Computed values

compound & case & functional & e²qQ/h for ¹⁷O [MHz] & ∫(ρ↑ − ρ↓) dV over the atom's Voronoi cell [electrons] \\
\hline
α-quartz SiO$_2$ & vanadium substitutional on Si, charge -1, spin 1, about C2 symmetry, nucleus: O with 2 Si at 1.60 to 1.63 Å, 4.1 Å from the atom with the most spin, mean of 2 alike & r²SCAN on HSE06 geometries & -4.89 & 0.001 \\
zincite (ZnO) & Pt substitutional on Zn (PtZn), charge +1, spin 1/2, about Cs symmetry, nucleus: O with 4 Zn at 1.97 to 1.98 Å, 5.2 Å from the atom with the most spin, mean of 2 alike & DD-PBE0 on HSE06 geometries & 0.15 & 0.007 \\